Calculated properties

Formula; Space group; System; Method; Electronic density of states near the Fermi level (within about 0.4 eV) [states/eV per atom]
hexagonal MgNiP; P6₃/mmc; S(P) defect, 1 in every 8 substituted; HSE06; 0.356
LiIrPb2O6; R3; Bi substituting for Pb (site 2 of 2), 1 in 8; r²SCAN; 0.369
MgNbGa2; P4/mmm; neutral Mg vacancy, 32-atom cell; r²SCAN; 0.437
orthorhombic Sr₂Pt₃ZnGe₄; C222; In(Ge) defect (site 3 of 3), 1 in every 12 substituted; HSE06; 0.329